Calculated properties

| Compound | Space group | Case | Theory | Remark | Result |
|---|---|---|---|---|---|
| Al3Ta | #139 | D0_22 phase at stoichiometry | r²SCAN + transition-state theory with r²SCAN vibrations | this method missed its lab check on diffusion in compounds; a lower path may exist | local Arrhenius slope −kB ∂ln D/∂(1/T) at 300 °C for net-transport, non-tracer D of Ta within the basal plane 4.32 eV; base-10 logarithm of the in-plane (basal) diffusion coefficient of Ta for net transport rather than tracer motion, in cm²/s, at 100 °C -59.0; base-10 logarithm of the in-plane (basal) diffusion coefficient of Ta for net transport rather than tracer motion, in cm²/s, at 300 °C -38.6; base-10 logarithm of the in-plane (basal) diffusion coefficient of Ta for net transport rather than tracer motion, in cm²/s, at 400 °C -32.9; pre-exponential factor of the net-transport (non-tracer) diffusion coefficient of Ta in the basal plane 0.3 cm²/s; activation volume for net-transport (non-tracer) diffusion of Ta in the basal plane 1.62 atomic volumes |
| TaSi2 | #180 | ideal stoichiometry | PBEsol + transition-state theory with r²SCAN vibrations | the same calculation in r2SCAN missed its lab check on diffusion in compounds; a lower path may exist | Ea(Ta, ∥ c, 300 °C) for net transport, non-tracer 5.57 eV; log₁₀ of the c-axis Ta diffusivity for net mass transport (not the tracer diffusivity) in cm²/s at 100 °C -75.8; log₁₀ of the c-axis Ta diffusivity for net mass transport (not the tracer diffusivity) in cm²/s at 300 °C -49.5; log₁₀ of the c-axis Ta diffusivity for net mass transport (not the tracer diffusivity) in cm²/s at 400 °C -42.3 |